Computed values

ScInN2 (R-3m), +1.6% uniaxial strain along [0001], other dimensions held by DFT (PBEsol) -> electron band mass 0.67 mₑ
InGaS2 (R3m) by PBE+D3(BJ) -> electron band mass 0.16 mₑ
CsTlSnF6 (P3m1) by DFT (PBEsol) (remark: doubtful) -> electron band mass 1.19 mₑ
Ba2AlNbO6 (Fm-3m) by DFT (PBEsol) (remark: doubtful) -> electron band mass 0.97 mₑ